Calculated properties

Calculations on [In(C<sub>3</sub>H<sub>4</sub>N<sub>2</sub>)(OH)(H<sub>2</sub>O)<sub>4</sub>]²⁺ in aqueous solution (octahedral, singlet, ligand bound by 1 ring N, protonated at ring N; ligand, in any protonation state: imidazole) with B3LYP-D4/C-PCM with 12 explicit outer waters yield an avg. d(In–N_ring) of 2.199 Å, a mean bond length ⟨In–OH⟩ of 2.113 Å, a d<sub>avg</sub>(In–OH₂) of 2.248 Å, a H-bond count with outer waters (solute as donor) of 9 and a number of hydrogen bonds donated to the solute by outer-shell water molecules of 3.